Simulation summary

Within r²SCAN, Ti4ZnAlN2 (space group P-6m2) is found to have a Ti–N nearest-neighbor distance of 2.06 Å, a Ti–Zn nearest-neighbor distance of 2.80 Å and a Ti–Al nearest-neighbor distance of 2.82 Å.